Simulation summary

We ran RPBE//r2SCAN+rVV10 on the etch step *W + *OH + HCl(g) → *W-Cl + H2O(g) (HCl turning OH into H2O; once the site has reacted with 1 HCl) on W(110), with half a layer of O in threefold hollows (2×1) (1.13 nm² cell) (remark: not checked against measurements) and found that its adsorption energy before reaction (negative if bound) is -0.08 eV, its reaction energy (from the separated reactants to the separated products) is -0.26 eV, its reaction energy (from the separated reactants to the separated products, at the best site found) is -0.44 eV and its reaction energy (from the separated reactants to the adsorbed products, before desorption) is -0.30 eV.

We ran RPBE at r2SCAN's lattice on Pt on Si's site next to interstitial F in diamond cubic Si (space group Fd-3m) (charge -1, C1 but nearly Cs symmetry) (remark: further local modes may be missing) and found that its bond length F-Si (at the defect, 64-site cell, one k-point) is 1.666 Å.

We ran r2SCAN on r2SCAN+rVV10 geometries on one H2 molecule in organosilicate glass (SiCOH) with two methyl groups to three Si (modelled as Si27C18O45H54) (at one cell's lowest site, centred 3.07 Å from the nearest atom of the undisturbed glass, closest contact H to O 2.88 Å) (remark: not checked against measurements; the glass is a bond-switching model) and found that its solution energy (from the free gas, negative if bound) is -0.03 eV.

When the elementary step SiI$_2$N(C(CH$_3$)(NCH$_3$))(CH$_3$)* → SiI$_2$* + Me-amd* on the silicon-terminated (111) surface of NiSi$_2$ (Me-amd: N,N'-dimethylacetamidinate) is calculated with harmonic transition-state theory on rev-vdW-DF2 (remark: this method missed its lab check on barriers; a reactant or product has no intact minimum), the log10 of the forward rate constant in s⁻¹ (200 °C) is 5.8, the log10 of the forward rate constant in s⁻¹ (300 °C) is 7.0 and the log10 of the forward rate constant in s⁻¹ (400 °C) is 7.9.